According to PBEsol, CsNaPH [P3m1] (at 1 GPa) has a static dielectric constant ε0 of 9.8.